[PBE+D3(BJ)] InBi2GaO6 [R3, no. 146] (remark: doubtful: it includes the strain energy of another functional's geometry): ΔE_f = -1.48 eV per atom
[DFT (PBEsol)] NiSi2 [Fm-3m]: ΔE_f = -0.44 eV per atom [experiment: formation enthalpy -94.5 kJ/mol (298 K)]
[DFT (PBE)] Cd4Te2SeS [P-42m, no. 111]: ΔE_f = -0.53 eV per atom
[DFT (PBEsol)] Nb2VCN2 [I4/mmm, no. 139]: ΔE_f = -0.99 eV per atom
[DFT (PBE)] TlI [Fm-3m]: ΔE_f = -0.78 eV per atom [experiment: TlI (II, Cmcm): formation enthalpy -124 kJ/mol (298 K)]
[DFT (PBEsol)] ScAlN2 [C2] (remark: doubtful: it includes the strain energy of another functional's geometry): ΔE_f = -1.63 eV per atom
[PBE+D3(BJ)] Zn3O2S [Imm2, no. 44]: ΔE_f = -1.21 eV per atom
[DFT (PBEsol)] zinc metasilicate (ZnSiO3) [R32, no. 155]: ΔE_f = -2.11 eV per atom [experiment: ZnSiO3 (phase not stated): formation enthalpy -1262 kJ/mol, or -2.616 eV/atom]